According to HSE06, FeCo2PdN in P4/mmm, no. 123 (sheared by +2.25% between the [110] and [001] axes) has a net moment of 1.42 μB/atom.
At the r2SCAN level, V2Fe in Cmcm, no. 63 shows an energy of formation of -0.01 eV/atom.